{"compound": "reaction Ru(dmpd)2* → Ru(dmpd)* + dmpd* on Ru(0001) precovered with 5.0 H per nm²", "system": "1.59 nm² cell, dmpd: 2,4-dimethylpentadienyl", "method": "rev-vdW-DF2", "remark": "the barrier may be far too high, as the path may not begin at the reactant's lowest pose; the search may have missed a lower arrangement of the layer; DFT didn't follow the whole path; the saddle is mainly another motion than the bond's breaking", "Ru-C separation at the saddle point for the dissociating bond [Å]": 2.33, "ν_imag of the transition state (magnitude, slab frozen) [1/cm]": 68, "transition-state net Bader charge of the adsorbate [e]": -0.04, "change in forward activation energy on including zero-point energy [eV]": -0.05}